[LAK] CdSnSeO6 [P312]: effective mass of electrons = 0.27 m₀
[r²SCAN] La2TaNb3Au4 [C222], same cell size and shape as La2TaNb3Ir4: electronic density of states near the Fermi level (within about 0.2 eV) = 1.305 states/eV per atom